DFT results

AlN(10-10) slab with a single H adsorbed on every top-layer N and a single NH2 on every top-layer Al, band of the rock of NH2 bonded to Al (3 modes per cell) at the reacting site after the step N-H* + MoO2Cl2 → N-MoO2Cl* + HCl, cell area 0.9 nm² | DFT-PBEsol (remark: the product may have lower forms; less sure, as it couples to atoms that were held) | intensity-weighted band center in the harmonic approximation: 745 cm-1
H-saturated Si(100)-2×1 (two H per dimer, one on each Si), band of the skeletal bend at N bonded to two C and Hf (mixed with the skeletal bend at Hf bonded to three N and Si; Hf-N stretch of N bonded to two C and Hf; the lower in wavenumber of 2 such; one mode per cell) at the reacting site after the step Si-H* + Hf(NEtMe)4 → Si-Hf(NEtMe)3* + HNEtMe, cell area 1.2 nm² | rev-vdW-DF2 (remark: the product may have lower forms) | vibrational frequency in the harmonic approximation: 378 cm-1
beta-Si3N4 (P63/m), Si on N's site next to Ti on Si's site, charge +3, Cs symmetry, local vibrational mode: the 3rd highest of 4, mostly of atoms other than the defect's Si, in a phonon gap | HSE06 at r2SCAN's lattice (remark: its lab check passed, but had no case like this) | vibrational frequency in the harmonic approximation: 800 cm-1
amorphous SiO2 with 4.1 OH per nm², band of the bend of OH bonded to Si (mixed with the motion of the slab's own bonds; Si-O stretch of OH bonded to Si; one mode per cell) at the reacting site after the step O-H* + SiH2I2 → O-SiH2I* + HI, 1.5 nm² cell | DFT-PBEsol (remark: such values missed their lab check in r2SCAN+rVV10; one small patch, and a learned potential made the glass; the product may have lower forms) | vibrational frequency in the harmonic approximation: 944 cm-1